Y substituting for Th in ThTc2Si2 in I4/mmm (under +1.6% of biaxial strain in the (001) plane (on the ordered crystal's own axes), 1 in 5) was studied in DFT (r2SCAN), where its substitution energy E_sub equals 0.29 eV.
Within DFT-PBE, the (010) facet of ordered In0.8Ga0.2P0.2As0.8 in Imm2, no. 44 (8.4 Å slab) is found to have an electron affinity χ of 3.96 eV.
Within DFT-PBE, the point defect V_{Te}^{0} (next to 2 Li, 3 Ta and 7 Te) in LiAgTa2Te6 in C2/m, no. 12 (vs. pure elements, 30 atoms/cell) (remark: doubtful: it includes the strain energy of another functional's geometry) is found to have an E_f of 1.45 eV.
Within PBE+D4, the (100) facet of In3P2As in I-4m2, no. 119 (8.4 Å slab) is found to have an electron affinity χ of 4.00 eV.
A nanosheet of ordered In0.5Ga0.5S0.5Se0.5 in P3m1, no. 156 (1L) was studied in PBE+D3(BJ), where its IP equals 5.83 eV.
Within DFT-PBEsol, the (010) facet of Ta3B4 in Immm, no. 71 (8.2 Å slab) is found to have a surface energy of 4.06 J/m².
TiSn2S6 in C2/m, no. 12 was studied in DFT (r2SCAN), where its calculated energy gap equals 0.61 eV.
K4Sb2O5 in Amm2 was studied in DFT-PBE, where its volume per atom equals 21.9 Å3/atom.
ordered Al0.75Ga0.25P0.25As0.5Sb0.25 in Cm, no. 8 was studied in DFT-PBEsol, where its B0 equals 69 GPa.
The (11-20) surface of InGaN2 in P3m1 (5.0 Å film) was studied in DFT-PBEsol, where its average distance from each atom to its closest neighbor equals 1.939 Å, its vertical distance between the film's topmost and bottommost nuclei equals 3.615 Å and its closest atom–atom distance equals 1.846 Å.
The point defect Ga_{Si} in cubic perovskite SrSiO3 (1/8 substitution) was studied in DFT (r2SCAN), where its cell parameter a equals 3.696 Å, its doped-site bond distance d_avg, averaged over the 6 nearest neighbours equals 1.974 Å and its relative variation of the volume per atom equals 2.762 %.
Within PBE+D3(BJ), a nanosheet of ordered Sb2Se1.5Te1.5 in Pm, no. 6 (1L) is found to have a calculated Eg (direct) of 0.665 eV.
The point defect Cd_{Hg} in ordered Hg0.2Zn0.8Te in I-4, no. 82 (1/4 substitution) was studied in DFT (LDA) (remark: doubtful: it includes the strain energy of another functional's geometry), where its substitution energy E_sub equals -0.23 eV.
The point defect Zr_{Ti} (next to 3 Ge and 7 Si) in ordered TiGe0.5Si1.5 in C2, no. 5 (1/12 substitution) was studied in DFT (r2SCAN) (remark: doubtful: it includes the strain energy of another functional's geometry), where its substitution energy E_sub equals 0.16 eV.
Within hybrid DFT (HSE06), the (110) facet of TiSnS4 in Imma, no. 74 (7.6 Å slab) is found to have a calculated energy gap of 1.40 eV.
Within MACE-MPA-0 (machine-learned potential), Ti substituting for Ga in InGaZnO4 in R3m (1 in 4) is found to have a substitution energy E_sub of -2.77 eV.